[optB88-vdW//rev-vdW-DF2] MoH2Cp2 adsorbed on Mo(321) precovered with 10.8 NH per nm², 1.67 nm² cell (remark: the same calculation in rev-vdW-DF2 missed its lab check on clean surfaces; a pose with a barely broken bond is lower; an adsorbed state may be short-lived): adsorption energy (negative values indicate binding) = -0.64 eV
[rev-vdW-DF2] RhH(PF3)4 adsorbed on the Rh(111) surface precovered with 7.6 × 10^14 O atoms/cm², 1.57 nm² cell (remark: this method missed its lab check on clean surfaces; an adsorbed state may be short-lived; it may split as it lands; the layer has a lower arrangement that the search missed; the search may have missed a lower arrangement of the layer): adsorption energy (negative values indicate binding) = -0.65 eV
[r²SCAN+rVV10//rev-vdW-DF2] CH3CH2I adsorbed on the (0001) face of ruthenium already covered with 1.9 cyclopentadienyl ligands per square nanometer, 1.59 nm² cell (remark: the same calculation in rev-vdW-DF2 missed its lab check on clean surfaces): adsorption energy (negative values indicate binding) = -1.45 eV
[rev-vdW-DF2] Ir(EtCp)(chd) adsorbed on Ir(100), chd: 1,3-cyclohexadiene (remark: this method missed its lab check; an adsorbed state has a lower form, perhaps behind a barrier): adsorption energy (negative values indicate binding) = -1.62 eV, ΔEf (vs. Ir(s), CH4(g), H2(g)) = 12.57 eV
[optB88-vdW//rev-vdW-DF2] Si3H8 adsorbed on the Si-terminated CoSi2(111) surface pre-covered by 9.0 Cl nm⁻², 1.12 nm² cell (remark: the same calculation in rev-vdW-DF2 missed its lab check on clean surfaces; the surface itself rearranges; may include a further rebuilding of the surface): adsorption energy (negative values indicate binding) = -0.52 eV, coverage-induced change in adsorption energy from the clean surface (positive if weaker) = 0.11 eV
[HSE06-D3//r²SCAN+rVV10] SiMe2(NMe2)2 adsorbed on aminated monoclinic HfO2(001), with 3.8 bridging NH2 and 3.8 bridging OH per nm², coverage 0.95 per nm², intact (remark: not checked against measurements; the surface is metastable, as it has a lower form): E_ads (negative for stable adsorption) = -0.94 eV